DFT results

When loss of one H atom from adsorbed CH3CCH3 to the surface, forming CH3CCH2* and H*, on Si-terminated NiSi2(111) is calculated with harmonic transition-state theory on optB88-vdW//rev-vdW-DF2 (remark: the same calculation in rev-vdW-DF2 missed its lab check on barriers), the log10 of the forward rate constant in s⁻¹ (200 °C) is 10.4, the log10 of the forward rate constant in s⁻¹ (300 °C) is 11.0, the log10 of the forward rate constant in s⁻¹ (400 °C) is 11.4 and the log10 of the backward rate constant in s⁻¹ (300 °C, per site at unit coverages) is 6.6.

We ran ωB97M-V//PBE0-D3(BJ) on the gas-phase reaction Sr(OAc)2 → Sr(OAc) + OAc (remark: not checked against measurements) and found that its bond dissociation enthalpy at 298 K is 542.8 kJ/mol, its Gibbs energy of reaction at 298 K and 1 bar is 491 kJ/mol, its Gibbs energy of reaction at 500 K and 1 bar is 452 kJ/mol and its Gibbs energy of reaction at 700 K and 1 bar is 414 kJ/mol.

When one Al atom inserted into a silicon-rich a-SiN:H network containing 13% hydrogen (εF = Eg/2, referenced to the VBM) is calculated with DD-PBE0 on r2SCAN geometries (remark: not checked against measurements; the glass is a bond-switching model), the most stable charge state is 1 e.

We ran rev-vdW-DF2//r2SCAN+rVV10 on InMe3 adsorbed on Si(100)-(2×1), with one NH2 and one H on each dimer, and every NH2 on the same side of the row (molecular adsorption, coverage 0.85 nm⁻²) (remark: not checked against measurements) and found that its adsorption energy (negative if bound) is -0.82 eV.

We ran r2SCAN meta-GGA on a Ga-on-As antisite (Ga_As) in CuAu-I ordered InGaAs2 (ordered alloy, ground-state structure in each charge state) (remark: not checked against measurements) and found that its relaxation volume (charge -1, Fermi level at the valence band top) is 2.9 Å³, its relaxation volume (charge -1, Fermi level at the conduction band bottom) is -12.5 Å³, its slope of the formation energy with tensile biaxial strain in the (001) plane (charge -1, Fermi level at the valence band top) is 60 meV/%, its slope of the formation energy with tensile strain under uniaxial stress along [100] of the tetragonal cell (charge -1, Fermi level at the valence band top, minimum over orientations) is -6 meV/% and its slope of the formation energy with tensile strain under uniaxial stress along [100] of the tetragonal cell (charge -1, Fermi level at the valence band top, maximum over orientations) is 65 meV/%.

When a Zn atom (neighbours O at 1.92, 1.94, 1.99 and 2.10 Å; nearest metal In at 3.04 Å; 2.48 Å from the defect) at interstitial H (charge +1; as a hydroxyl; nearest metals Zn at 2.5 Å, Zn at 2.6 Å, In at 2.8 Å, Zn at 2.9 Å and Zn at 3.0 Å) in amorphous 2:1:2 indium-gallium-zinc oxide is calculated with LAK on r2SCAN geometries (remark: such values missed their lab check; a learned potential made the glass), the quadrupole coupling C_Q of ⁶⁷Zn is 24.1 MHz and the field-gradient asymmetry η is 0.43.

We ran ωB97M-V//ωB97X-D3(BJ) on the gas-phase ion-pair formation e⁻ + GaMe(vinyl) → Ga(vinyl)⁺ + CH3⁻ + e⁻ (remark: not checked against measurements) and found that its thermochemical threshold energy at 0 K is 9.19 eV.

We ran r2SCAN meta-GGA on one B atom captured by the Al monovacancy in cobalt aluminide (space group Pm-3m) (B adjacent to 8 Co and 6 Al) (remark: run without spin, though r2SCAN would give the crystal moments) and found that its vibrational energy ħω of B in the fixed host (lowest of three modes) is 24 meV, its vibrational energy ħω of B in the fixed host (middle of three modes) is 24 meV and its vibrational energy ħω of B in the fixed host (highest of three modes) is 24 meV.

When Au on Ga's site in InGaZnO4 (space group P2/m) (Ga and Zn ordered in rows, charge +1, spin 1/2, about Cs symmetry, nucleus: In with 6 O at 2.13 to 2.23 Å, 4.85 Å from the atom with the most spin, mean of 2 alike) is calculated with r2SCAN on HSE06 geometries (remark: the sign means little, as η is near 1), the quadrupole coupling eQVzz/h of ¹¹⁵In is 151 MHz.

When the step along [1-10] on the (110) surface of Ta (space group Im-3m) (unreconstructed, one layer high, from the vicinal (3 3 -2) surface with terraces 4.9 Å wide) is calculated with RPBE on rescaled PBEsol geometries (remark: such dipoles came out smaller than the few measured ones), the step dipole moment per period (positive if it lowers the work function) is 0.580 D.

We ran r2SCAN+rVV10 on layer-ordered Y-substituted AlN (layered hexagonal, no buckling allowed, 8.33 cation% Y in total, all in alternate basal planes) (fully relaxed Al44Y4N48 supercell) (remark: not checked against measurements) and found that its lattice constant a is 3.342 Å and its lattice constant c is 4.274 Å.

We ran HSE06 ΔSCF on r2SCAN geometries on an O atom (of a hydroxyl; neighbours Zn at 2.04 Å (which has 5 O), Zn at 2.05 Å (4 O), In at 2.14 Å (5 O); H at 0.991 Å; 0.99 Å from the defect) at interstitial H (charge +1; as a hydroxyl; nearest metals In at 2.5 Å, Zn at 2.5 Å, Zn at 2.5 Å, Zn at 2.7 Å and In at 2.8 Å) in amorphous 1:1:4 indium-gallium-zinc oxide (remark: a learned potential made the glass; includes a lasting rearrangement of the glass; without the cell's charged background, about 0.2 eV higher per unit of positive charge) and found that its core-level O 1s binding-energy shift (relative to its element's mean in the defect-free film) is 1.30 eV.

When Nb on Hf's site in a stack of monoclinic HfO2(010) between TiN(001) electrodes (3.1 Å from the electrode's outer plane at interface 1, in the monoclinic HfO2, at a site bonded to 7 O, 9.4×10¹³ per cm²) is calculated with r2SCAN meta-GGA (remark: one site in one model; includes another atom's leaving its site; includes a wider rearrangement of the stack; not checked against measurements), the formation energy at the electrode's Fermi level (against bcc Nb and hcp Hf) is 3.04 eV.

We ran r2SCAN meta-GGA on Cl substituting for Ti at the (131) twin boundary in C54 TiSi2 (2.74 solute atoms per nm², with a the shortest axis and c the longest) (remark: the solute changed the boundary's structure) and found that its shortest Cl-Ti distance is 2.37 Å, its shortest Cl-Si distance is 2.45 Å, its Bader charge of the Cl solute is -0.81 e and its expansion normal to the boundary, relative to the clean one is 0.34 Å.

We ran ωB97M-V//ωB97X-D3(BJ) on Mg(OH)⁺ formation from gas-phase MgF(OH) (e⁻ + MgF(OH) → Mg(OH)⁺ + F + 2e⁻) (remark: not checked against measurements) and found that its thermochemical threshold energy at 0 K is 13.39 eV.

When the polar Pca2₁ phase of HfO2 with 6.25 cat.% Sr and compensating vacancies on 3.12% of O sites (fully relaxed (zero stress), one Hf30Sr2O62 SQS realization, single ferroelectric domain, Voigt axes 1 ∥ long lattice vector and 3 ∥ P counted from fluorite) is calculated with r2SCAN meta-GGA (remark: not checked against measurements), the elastic constant C11 is 346 GPa, the elastic constant C22 is 358 GPa, the elastic constant C33 is 366 GPa, the elastic constant C23 is 118 GPa, the elastic constant C13 is 105 GPa and the elastic constant C12 is 131 GPa.

When vacancy-compensated Ba-doped HfO2 (monoclinic, P21/c) with 3.12% Ba on cation sites and 1.56% vacancies on O sites (on a (001) polar-phase template at -3% epitaxial strain, in its own energetically favored orientation, one Hf31BaO63 quasirandom configuration) is calculated with GGA-PBEsol (remark: not checked against measurements), the energy relative to the polar Pca21 film is -35.4 meV per formula unit.

When the elementary step SiH2CH2CHCH2* → CH2CHCH2* + SiH2* on CoSi2(110) with mixed Co/Si termination is calculated with harmonic transition-state theory on r2SCAN+rVV10//rev-vdW-DF2 (remark: the same calculation in rev-vdW-DF2 missed its lab check on barriers; the barrier may be too low, as DFT didn't follow the whole path; a much lower path may exist), the log10 of the forward rate constant in s⁻¹ (200 °C) is 2.5, the log10 of the forward rate constant in s⁻¹ (300 °C) is 4.6, the log10 of the forward rate constant in s⁻¹ (400 °C) is 6.2 and the log10 of the backward rate constant in s⁻¹ (300 °C, per site at unit coverages) is 5.4.

We ran RPBE//rev-vdW-DF2 on an adlayer of atomic Al on Al/Rh-terminated RhAl(110) (1.01 nm² cell) (remark: not checked against measurements; lies above a mixture of thinner and denser layers in rev-vdW-DF2) and found that its mean formation energy per adsorbate (5.9 per nm², against Al(s)) is -0.25 eV, its mean formation energy per adsorbate (7.9 per nm², against Al(s)) is -0.29 eV and its mean formation energy per adsorbate (9.9 per nm², against Al(s)) is -0.29 eV.

We ran RPBE on Sn segregant at the Ti-terminated Mo(110)/TiN(111) coincidence interface (areal solute density 1/0.98 nm⁻², commensurate 14:13 surface cells, θ = 0.8°, ε(TiN) = 0.2%, -2.7%) (remark: not checked against measurements; an idealized interface, with no sites tried inside the TiN) and found that its segregation energy from a substitutional site in bulk Mo (negative if bound) (most stable site) is -0.71 eV.

We ran HSE06 on HSE06+D3(BJ) geometries on a Se atom (bonded to 3 W at 2.51 to 2.52 Å; 1.6 Å into the monolayer WSe2 from the interface) in a stack of a-HfO2 on monolayer WSe2 (remark: one small model of the interface) and found that its intrinsic-atomic-orbital (IAO) charge of Se (ground state) is -0.15 e.

When the aqueous equilibrium [Sb(OH)6]⁻ + Cl⁻ + H⁺ ⇌ [SbCl(OH)5]⁻ + H2O is calculated with DLPNO-CCSD(T)/CBS//B3LYP-D4 plus ωB97M-V/SMD solvation with no outer waters and a literature proton hydration energy (remark: not checked against measurements, and ωB97M-V/SMD's mean absolute error on binding constants is 8.1 log units), the log10 of the equilibrium constant at 25 °C is 10.1.

We ran r2SCAN+rVV10 on a free-standing (100) slab of tetragonal (P42/nmc) HfO2 with 8 cation layers (hkl in the 3.6 × 3.6 × 5.2 Å cell setting, NH-for-O substitution at 3 per 37 Å² on each face) (remark: the same calculation in HSE06 missed its lab check; it may have no barrier to the lower form; sensitive to the arrangement of H; only metastable; the k-mesh can miss a band edge) and found that its ionisation energy (from the bulk band edge, mean of both faces) is 5.44 eV.

We ran ωB97M-V//ωB97X-D3(BJ) on the gas-phase ion-pair formation e⁻ + SiF4(PMe3) → SiF3(PMe3)⁺ + F⁻ + e⁻ (remark: not checked against measurements) and found that its thermochemical threshold energy at 0 K is 8.07 eV.